With r2SCAN, we obtain for Co substituting for Si at the coincidence interface of B20 CoSi(001) with Ru(0001) (one antisite atom per 0.96 nm², matched at 5:15 surface cells, rotated by 11.6°, Ru strained by 2.5% and -1.4%) (remark: not checked against measurements; an idealized interface, with no sites tried inside the Ru; the host has moments that may be an artifact; the interface was relaxed in a higher electronic state; the conductor would break within itself first) a free-surface segregation energy from a substitutional site in bulk CoSi (negative if bound) (antisite atom on the Ru fracture surface) of 1.20 eV. With HSE06, we obtain for defect complex of an oxygen vacancy and an added chlorine atom near the a-SiO$_2$/a-InGaZnO$_4$ heterointerface (0.8 Å into the amorphous InGaZnO4 from interface 1) (remark: one site in one model) a total spin magnetization in charge state +1 of 0.00 μB, a nearest-neighbor distance of the Cl atom, to Si, charge state +1 of 2.137 Å and an IAO partial charge on Cl (charge state +1) of -0.17 e. With harmonic transition-state theory on r2SCAN+rVV10//rev-vdW-DF2, we obtain for CCN* dissociation into CN* and C* on Rh(111) (remark: the same calculation in rev-vdW-DF2 missed its lab check on barriers; the slab's lower magnetic state isn't used) a 200 °C forward rate constant, log10(k/s⁻¹) of 1.7, a 300 °C forward rate constant, log10(k/s⁻¹) of 3.6, a 400 °C forward rate constant, log10(k/s⁻¹) of 4.9 and a log10 of the reverse rate constant in s⁻¹ at 300 °C, per site at unit coverages of 0.2. With scalar-relativistic PBE0, we obtain for an isolated neutral He–Bi atom pair (lowest electronic state found, relative to the separate atoms) (remark: not checked against measurements) a pair interaction energy at an interatomic distance of 0.1 Å of 10044.7 eV, a pair interaction energy at an interatomic distance of 0.125 Å of 6830.3 eV, a pair interaction energy at an interatomic distance of 0.15 Å of 4853.5 eV, a pair interaction energy at an interatomic distance of 0.2 Å of 2709.8 eV, a pair interaction energy at an interatomic distance of 0.25 Å of 1686.4 eV and a pair interaction energy at an interatomic distance of 0.3 Å of 1124.8 eV. Calculations on interstitial H in amorphous In-Ga-O with an In/Ga atomic ratio of 1/1 (180-atom sample no. 8, Fermi level at the conduction band minimum, against ½H2) with DD-PBE0 (remark: a learned potential made the glass; not checked against measurements) yield a ΔE$_f$ of the most stable configuration among the sites, q = +1 of -0.73 eV, a lowest formation energy over sites at charge -1, considering only hydride configurations at -1 of 0.71 eV and a most-stable-site formation energy (charge -1, OH plus two adjacent trapped electrons) of 0.48 eV. Calculations on Ti–N bond cleavage in Ti(OH)$_3$-NHTi(OH)$_3$ (a cluster model of an oxidized titanium nitride surface) by HBr in aqueous solution (3 further explicit waters, etchant at 1 mol/L, its parts already together, a path on which the metal first binds the new group) with PBE0-D3(BJ)/SMD//B3LYP-D4 (remark: this method missed its lab check; the metal has fewer neighbors than in many solids, so may react far more easily than its film; the metal may hold too few waters; ωB97M-V's barriers on metals are below measured ones; forms with a further bridge, which can be much lower, were left out) yield an effective activation Gibbs energy at 25 °C (maximum rise above the lowest preceding minimum, reactants included) of 36.9 kJ mol⁻¹ and a lg(k/s⁻¹) per bond from Eyring theory at 25 °C and c(preassociated etchant) = 1 mol/L of 6.3. Calculations on substitutional P on Ru sites at the RuAl(110)/TaN(0001) interface (WC-type TaN, Ta-terminated) (substituting for Ru 1.5 Å from the interface plane, one solute atom per 1.51 nm², matched at 6:10 surface cells, rotated by 24.7°, TaN strained by 1.6% and -0.5%) with r2SCAN (remark: not checked against measurements; an idealized interface, with no sites tried inside the TaN; the solute has traded sites with a host atom; the solute relaxes over 1 Å off that site) yield an E$_{seg}$ relative to a substitutional site in bulk RuAl (negative if bound) of -1.34 eV. Calculations on TiO$_2$:Y,Cl (rutile, 2 Y_Ti + 2 Cl_O in 8 f.u.) (lowest arrangement found, stress-free, space group Imma, the ideal rutile cell's axes a ≤ b, single domain at 0 K and fixed strain) with PBEsol (remark: the same calculation in r2SCAN+rVV10 missed its lab check; undoped rutile TiO2 comes out much too soft) yield an avg. static dielectric constant κ of 64.6, a static κ along the a axis of 76.0, a zero-frequency dielectric constant for E ∥ b of 76.0 and a static permittivity ε$_c$ of 41.9. With PBEsol ΔSCF on HSE06 geometries, we obtain for a Hf atom (bonded to 5 O at 2.02 to 2.46 Å and 1 Hf at 3.43 Å; 1.7 Å from the defect's centre; 4.4 Å into the amorphous HfO2 from the interface) at an O vacancy (charge 0; 3.1 Å into the amorphous HfO2 from the interface) in a stack of amorphous HfO2 on amorphous Al2O3 (remark: atoms' shifts narrowly missed their lab check; one small model of the interface; the frozen core made Hf's shifts 21% too large in test molecules) a Hf 4f core-level shift relative to the same atom in the defect-free structure of -0.24 eV, a Hf 4f core-level shift in the initial-state approximation, with respect to the same atom in the absence of the defect of 0.21 eV and a contribution of final-state screening to the hafnium 4f XPS shift compared with the same atom without the defect of -0.45 eV. Calculations on an O atom (in CH3O3S; bonded to S, and to La of the surface; accepting an H bond from O) of the adsorbed product of the step OH* + MeSO3H → O3SMe* + H2O on hydroxyl-terminated hexagonal La$_2$O$_3$(0001) with a surface OH density of 10.0 nm⁻² (coverage 0.83 per nm²) with r2SCAN+rVV10 (remark: one of several forms of this termination; the surface is metastable, as it has a lower form; the product may have lower forms) yield an interatomic distance between bonded O and S atoms of 1.47 Å, an O(adsorbate)-La(surface) bond distance of 2.92 Å, a length of the hydrogen bond accepted from oxygen, measured between H and the acceptor of 2.04 Å and a vertical position with respect to the top non-H surface atom prior to adsorption of 1.1 Å. Calculations on the removal of one surface atom as SiH3(g) on 4H-SiC(0001), with one H on each top Si atom, after adsorbing 8.1 H per nm² (0.98 nm² cell) with HSE06//r2SCAN+rVV10 (remark: not checked against measurements; a rebuilt layer, which a real surface needn't reach; an upper bound; on the hexagonally stacked one of this polytype's two terraces) yield an E$_{removal}$ (easiest site found, any ligands from the surface) of 3.11 eV. With HSE06 ΔSCF on r2SCAN+rVV10 geometries, we obtain for a Hf atom (bonded to 4 I) of gaseous hafnium tetraiodide (HfI4) (isolated molecule) (remark: its lab check passed, but lacked some of these elements; its calibration, in a metal, may not carry over; less sure for a transition metal in a compound) a Hf 4f7/2 XPS binding energy on the vacuum scale with single-line experimental calibration of 23.34 eV. With ωB97M-V//ωB97X-D3(BJ), we obtain for dissociative electron attachment to gas-phase IrCl2(NH2) producing IrCl2⁻ and NH2 (remark: not checked against measurements) an E$_{th}$ (thermochemical, 0 K) of -0.51 eV. Calculations on one Cl2 molecule in a-SiOC (9 at.% C, H-free, Si$_{42}$C$_{10}$O$_{64}$ supercell) with transition-state theory on r2SCAN on r2SCAN+rVV10 geometries (remark: not checked against measurements; the glass is a bond-switching model; for the intact gas, which may also react with the glass; may be too low, as a cell with no path isn't counted; uncertain by an order of magnitude or more; a real film may be far more permeable; in some cells the top is approximate, as no saddle converged) yield a log10 permeability in mol/(m s Pa) at 200 °C (dilute-gas limit, median of 4 cells) of -29.9, a log10 permeability in mol/(m s Pa) at 400 °C (dilute-gas limit, median of 4 cells) of -25.7 and a log10 permeability in mol/(m s Pa) at 900 °C (dilute-gas limit, median of 4 cells) of -21.3. With HSE06 on r2SCAN+rVV10 geometries, we obtain for ZrO$_2$ with the monoclinic P21/c crystal structure (clamped to the polar phase's (101) plane at -3% biaxial strain, in its own lowest orientation) (remark: not checked against measurements; the monoclinic phase is strongly distorted) a calculated band-gap energy of 5.78 eV. Calculations on an O atom (bonded to 1 In and 2 Ga at 1.80 to 2.02 Å) in amorphous 2:1:1 indium-gallium-zinc oxide (defect-free, quenched sample 4) with LAK on r2SCAN geometries (remark: such values missed their lab check; a learned potential made the glass) yield a ¹⁷O quadrupole coupling C_Q (eQV_zz/h) of 4.25 MHz. With a mean-field microkinetic model on rev-vdW-DF2 (worse than guessing on published processes), we obtain for thermal ALD of RuSi on Ru/Si-terminated CsCl-type RuSi(110) from [RuCl2(CO)3]2, then SiH4, then H2 (doses: 10 Pa for 2 s then 100 Pa for 10 s then 100 Pa for 10 s, with 5 s purges) (remark: this model missed its lab check; growth from the precursor alone may be false; the model has no sink for the precursor's carbon, so any that stays limits growth; some by-products' volatility is assumed; self-limited growth, off the film's composition; the amount may depend on the film's assumed reach) a net growth per cycle of ruthenium at a deposition temperature of 200 °C of 14 atoms/nm², a net growth per cycle of silicon at a deposition temperature of 200 °C of 21 atoms/nm², a net growth per cycle of ruthenium at a deposition temperature of 300 °C of 16 atoms/nm² and a net growth per cycle of silicon at a deposition temperature of 300 °C of 24 atoms/nm². Calculations on Se on O's site in monoclinic HfO2 (P21/c) (on the O site with 3 Hf neighbours at a mean 2.08 Å, net spin 0 μB at charge +4 and 1 μB at charge +3, in a metastable form at charge +4) with r2SCAN + one-dimensional multiphonon theory with HSE06 coupling (remark: it has rearranged away from the named sites; one charge is never the lowest (negative U); the host also self-traps holes; the repulsion is overstated; such values missed their lab check badly, and real capture can be far faster) yield a hole trapping cross-section at 300 K, direct multiphonon mechanism, trap charge +3 before capture of 2.6e-23 cm². Calculations on an O atom (bonded to 1 In and 3 Zn at 1.99 to 2.13 Å) in a-InZnO (In:Zn = 1:1) (defect-free, quenched sample 3) with r2SCAN (remark: such values missed their lab check; a learned potential made the glass) yield a ¹⁷O quadrupole coupling C_Q (eQV_zz/h) of -2.84 MHz and an EFG asymmetry parameter η of 0.68. Calculations on the F–Zn complex (F$_\text{i}$–Zn$_\text{Si}$) in diamond cubic Si (Fd$\bar{3}$m, No. 227) (charge 0, spin 1/2, about Cs symmetry, nucleus: Si with 4 Si at 2.35 to 2.36 Å, 6.09 Å from the atom with the most spin, mean of 2 alike) with HSE06 (remark: the isotropic part lacks core polarization) yield an isotropic HFCC of ²⁹Si of -9.39 MHz and an anisotropic ²⁹Si hyperfine constant b (A∥ = a + 2b) of -3.37 MHz. Calculations on antipolar orthorhombic (Pbca) HfO2 with Sn on 3.12% of the cation sites and uncompensated vacancies on 1.56% of the O sites (stress-free, one quasi-random Hf31SnO63 cell) with r2SCAN (remark: not checked against measurements) yield a shortest pseudocubic lattice parameter of 4.997 Å, a length of the middle pseudocubic axis of 5.075 Å and a longest edge of the pseudocubic cell of 5.237 Å. With ωB97M-V/SMD//B3LYP-D4, we obtain for the aqueous cleavage of the Si-F bond of Si(OSiH3)3-F (a cluster model of fluorinated SiO2) by water (helped by F⁻) (3 further explicit waters, etchant at 1 mol/L, associative path) (remark: this method missed its lab check) an electronic complexation energy (reactant complex minus separated reactants) of -52.0 kJ mol⁻¹, a TS1 electronic energy relative to the free reactants (Si-O bond forms) of -28.7 kJ mol⁻¹, an electronic energy ΔE of the first intermediate (an adduct) with the separated reactants as zero of -42.9 kJ mol⁻¹, a relative electronic energy of TS2 (2 H transfers, separated reactants as zero) of -22.8 kJ mol⁻¹, an E$_{elec}$ rel. to isolated reactants (2nd intermediate, adduct) of -44.0 kJ mol⁻¹ and a ΔE(TS3, Si–F cleavage) relative to isolated reactants of -24.6 kJ mol⁻¹. Calculations on AlHCl* → AlH* + Cl* on the Al-terminated θ-CuAl$_2$(001) surface with RPBE//rev-vdW-DF2 (remark: this method puts whole depositions too far uphill) yield a ΔE$_{rxn}$ (species adsorbed separately) of 0.12 eV. With r2SCAN+rVV10, we obtain for a C atom (bonded to O and Co, and to 2 Ru and Al of the surface; one of 2 alike) of intact adsorbed CoCp(CO)2 on clean (110)-oriented RuAl surface (coverage 1.00 per nm²) an interatomic distance between bonded C and O atoms of 1.24 Å, an interatomic distance between bonded C and Co atoms of 1.98 Å, a length of the shortest bond from carbon to surface ruthenium of 1.97 Å, a largest C(adsorbate)–Ru(surface) bond distance of 2.27 Å, a C(adsorbate)-Al(surface) bond distance of 2.26 Å and a vertical position with respect to the top non-H surface atom prior to adsorption of 1.5 Å. With r2SCAN+rVV10, we obtain for a full inhibitor layer of trimethoxy(phenyl)silane (bound by SiPh(OMe)3 + H* → SiC8H11O2* + CH4O) on amorphous SiO$_2$ with 4.1×10¹⁴ OH/cm² (1.45 nm² cell, 2.1 molecules per nm²) (remark: this method missed its lab check on layers' densities and losses; one patch of a glass that a learned potential made; the slab has a lower form; this layer may not form) a mean per-molecule reaction energy (ΔE) of -0.77 eV and a ΔE$_{rxn}$ for re-adsorbing the most weakly bound molecule of -0.94 eV. With PBEsol, we obtain for Zr-alloyed CaTiO$_3$ perovskite with 5 Zr on the Ti sublattice per 8 formula units (one quasi-random cell, stress-free, space group P1, pseudocubic axes a ≤ b ≤ c, single domain at 0 K and fixed strain) (remark: the same calculation in r2SCAN+rVV10 missed its lab check; the cell is polar, so this may be a frozen ferroelectric's response; r2SCAN+rVV10 overestimates undoped CaTiO3's permittivity) an avg. static dielectric constant κ of 47.7, a static κ along the a axis of 49.1, a zero-frequency dielectric constant for E ∥ b of 56.5 and a static permittivity ε$_c$ of 37.5. Calculations on the gas-phase protolysis Ti(CH3)Cl3 + HCl → TiCl4 + CH4 with ωB97M-V//ωB97X-D3(BJ) (remark: this method missed its lab check on activation energies) yield an enthalpy barrier at 298 K with respect to the free reactants on the singlet potential energy surface of 60.5 kJ mol⁻¹. With HSE06 on r2SCAN geometries, we obtain for an In atom (neighbours O at 2.06, 2.10, 2.13, 2.18 and 2.29 Å; H at 2.18 Å; nearest metal Zn at 3.16 Å; 2.18 Å from the defect) at interstitial H (charge 0; as H on metal; nearest metals Zn at 1.7 Å, In at 2.2 Å, Zn at 2.5 Å, Ga at 2.8 Å and In at 3.1 Å) in InGaZnO$_4$ (amorphous, low density, 5.24 g/cm³) (remark: a learned potential made the glass; the structure isn't a minimum in HSE06; this method's Ga and In couplings were 30 to 70% too small in two measured radicals; the isotropic part lacks core polarization; this form is never the stable one in HSE06) an A$_{iso}$(¹¹⁵In) of -144 MHz, a ¹¹⁵In hyperfine coupling tensor principal component (smallest in magnitude) of -125 MHz, an intermediate-magnitude principal value of the ¹¹⁵In hyperfine tensor of -151 MHz and a ¹¹⁵In A-tensor principal value (largest by absolute value) of -155 MHz. With B2GP-PLYP-D3(BJ)//ωB97X-D3(BJ), we obtain for gaseous RuCp (name: (cyclopentadienyl)ruthenium) (remark: not checked against measurements; a ground state's spin is unsure) an adiabatic electron affinity of 0.39 eV and an anion vertical electron detachment energy (VEDE) of 0.88 eV. With PBEsol, we obtain for randomly distributed H_N substitutional defects in TaN (Fm$\bar{3}$m, No. 225) (12.0 per 100 lattice sites, or 24% of the N sites) (remark: the perfect host distorts too) a minimum H–H nearest-neighbor distance of 2.89 Å, a smallest separation between any hydrogen atom and its nearest nitrogen neighbour of 2.96 Å, a smallest separation between any hydrogen atom and its nearest tantalum neighbour of 1.99 Å, a minimum N–N nearest-neighbor distance of 2.80 Å, a smallest separation between any nitrogen atom and its nearest tantalum neighbour of 2.09 Å and a minimum Ta–Ta nearest-neighbor distance of 2.75 Å. Calculations on the reaction 1/2 [RuCl2(CO)3]2(g) + 1/3 B2H6(g) → Ru(s) + 2/3 BCl3(g) + 3 CO(g) + H2(g) with ωB97M-V with measured sublimation enthalpies (remark: this method missed its lab check) yield a reaction enthalpy at 298 K of 0.80 eV. With PBEsol, we obtain for Al at the Cu/TaN coincidence phase boundary, (111) plane of Cu against the N-terminated (0001) plane of WC-type TaN (one solute atom per 0.66 nm², matched at 4:3 surface cells, rotated by 30°, TaN strained by -0.6% and -0.6%) (remark: not checked against measurements; an idealized interface, with no sites tried inside the TaN) a minimum segregation energy over all sites, relative to a substitutional site in bulk Cu (negative if bound) of -0.69 eV.